DFT results

PBEsol predicts that the ordered Ta0.5Nb0.5 (010) surface (space group Cmmm) (t_film = 13.9 Å) has a surface energy σ of 2.44 J/m^2.
HSEsol predicts that the trimagnesium diphosphide (11-20) surface (space group P-3m1) (t_film = 8.3 Å) has an electron affinity χ of 3.18 eV.
WC predicts that a substitutional phosphorus impurity at the arsenic site in Pt5CdAs (space group P4/mmm) (1 in every 4 substituted) (remark: doubtful: it includes the strain energy of another functional's geometry) has a substitutional energy of -1.04 eV.
PBEsol gives Pd2SiGe (space group Pmc21) a mean atomic volume of 15.2 A^3/atom.